DFT results

At the HSE06 level, hexagonal indium(I) selenide (P63/mmc) shows a density of states within about 0.4 eV of the Fermi level of 0.243 states/eV per atom. According to PET-MAD-S 1.6 (machine-learned potential), the hexagonal ScNb2B6(10-10) surface (P6/mmm) (film 9.3 angstroms in thickness) has a surface energy of 3.6 J/m2. According to HSE06, orthorhombic Rh3Zn2Al (Cmmm) (remark: doubtful: it includes the strain energy of another functional's geometry) has a formation energy of -0.9 eV/atom. According to r²SCAN+D3(BJ)-ATM, the P_Te defect (next to 2 V and 1 Zr) in a sheet of ZrV2Te6 (1/18 substitution) (remark: doubtful) has a spin polarisation near the Fermi level of 50.24 % and a net spin moment of the cell of 7.106 μB. At the optB88-vdW level, the Li_i⁰ defect in tetragonal CaMg6ZnO8 (P4/mmm) (supercell size: 32 atoms, reference: pure elements) (remark: doubtful: it includes the strain energy of another functional's geometry) shows a formation energy of 3.8 eV. At the HISS level, the tetragonal ordered In0.8Ga0.2As(100) surface (I-4m2) (film 8.5 angstroms in thickness) shows an electron affinity of 3.8 eV. At the PET-OMat-S (machine-learned potential) level, the (11-20) surface of SrSn2Te3 (P-3m1) (4.5 Å film) shows a surface energy of 0.2 J/m2. At the PET-MAD-S 1.6 (machine-learned potential) level, the rhombohedral Sc4Ru2ZnGa(11-20) surface (R-3m) (film 9.1 angstroms in thickness) shows a surface energy of 1.6 J/m2. According to HSE06, YScCu2O2TeSe (Imm2) has a calculated band gap of 1.7 eV. According to LDA, a 2D sheet of monoclinic AsSe2 (C2/m) (thickness of 2 layers) has an ionization energy of 5.0 eV. According to rVV10, a 2D sheet of monoclinic MnSnS4 (P2/m) (1L) has a mean distance to the nearest neighbour of 2.427 Å, a height between the outermost atoms of 2.862 Å, a lattice constant a of 3.564 Å and a lattice constant b of 6.224 Å. According to rVV10, a neutral Ta vacancy in Ta2WVS8 (Imm2) (24-atom cell, from the pure elements) has a formation energy of 4.9 eV.